formula; theory; remark; result
amorphous Sn52Ga40Al8 oxide; r2SCAN+rVV10; a learned potential made the glass; "density 5.955 g cm⁻³; modulus of elasticity 134.353 GPa; average coordination number of the cations 5.332; mean bond distance 1.992 Å; energy of formation ΔEf -1.944 eV atom⁻¹"
amorphous La0.8Mg0.12Sr0.08OxNy (N/(N+O) = 0.06); r2SCAN+rVV10; a learned potential made the glass; density 5.82 g cm⁻³